Calculated properties

* As$_{5}$K$_{2}$S$_{9}$Tl (No. 1): at 0 K, r²SCAN+rVV10 maximum r$_{ij}$^S 9.29 pm/V, largest product of refractive index cubed and clamped Pockels coefficient 116.8 pm/V, best-direction ratio of clamped n³r to the dielectric constant along the field 14.09 pm/V